Calculated properties

formula	case	method	remark	result
interfacial Ti at coincident Ru(0001)/w-AlN(000-1) (N-terminated)	1 solute per 0.76 nm², 4:3 surface unit cell match, twist angle 30°, AlN strain 0.5% and 0.5%	GGA-PBEsol	not checked against measurements; an idealized interface, with no sites tried inside the AlN	segregation energy at the preferred site with respect to the substitutional position in bulk Ru (negative = exothermic) -1.81 eV
Al solute at the (21-31) twin boundary in hexagonal close-packed Ru	Ru-site substitution at the site of greatest compression, GB area per solute 0.93 nm²	r²SCAN	this method missed its lab check	solute binding energy relative to a substitutional site in bulk Ru, negative if bound -0.21 eV
Cu at the coincidence interface of Ru(0001) with β-Si3N4(0001)	one solute atom per 1.58 nm², matched at 25:3 surface cells, rotated by 30°, Si3N4 strained by 2.6% and 2.6%	GGA-PBEsol	not checked against measurements; an idealized interface, with no sites tried inside the Si3N4	segregation energy at the preferred site with respect to the substitutional position in bulk Ru (negative = exothermic) -0.96 eV
Ta at the coincidence interface of Ru(0001) with N-terminated TiN(111)	one solute atom per 1.01 nm², matched at 16:13 surface cells, rotated by 13.9°, TiN strained by 0.3% and 0.3%	GGA-PBEsol	not checked against measurements; an idealized interface, with no sites tried inside the TiN	segregation energy at the preferred site with respect to the substitutional position in bulk Ru (negative = exothermic) -1.96 eV
Mo at the coincidence-site-lattice interface Ru(0001)/bcc Ta(110)	substituting on the most open Ru site, one solute atom per 0.76 nm², matched at 6:5 surface cells, rotated by 19.5°, Ta strained by 0.2% and -1.8%	r²SCAN	not checked against measurements; an idealized interface, with no sites tried inside the Ta	solute binding energy relative to a substitutional site in bulk Ru, negative if bound 0.24 eV
Ti at the coincidence boundary between Ru (0001) and trigonal α-quartz SiO2 (0001) terminated by O	1 solute per 0.82 nm², 13:4 surface unit cell match, twist angle 13.9°, SiO2 strain -0.9% and -0.9%	GGA-PBEsol	not checked against measurements; an idealized interface, with no sites tried inside the SiO2; a lower, rearranged form isn't counted	segregation energy at the preferred site with respect to the substitutional position in bulk Ru (negative = exothermic) -2.35 eV